First-principles data

| formula | space group | case | method | theoretical bandgap [eV] |
|---|---|---|---|---|
| SnGeSi | Imm2 | +1.6% biaxial strain in the (100) plane | DFT (PBEsol) | 0.00 |